Compound & Space group & System & Functional & Density of states within about 0.2 eV of the Fermi energy [states/eV per atom] \\
\hline
AgZn4 & I4/mmm & (101) surface, 8.2 Å film & HSE12 & 0.281 \\
(11-20)-oriented rhombohedral Ag3Al surface & R-3m, No. 166 & 7.2 Å thick & r2SCAN & 0.256 \\
(11-20)-oriented rhombohedral Ti2CuAl4 surface & R3m, No. 160 & 7.0 Å thick & vdW-DF3-opt1 & 0.833 \\
tetragonal Ga2SbS4 & I4/m, No. 87 & - & SCAN & 0.647 \\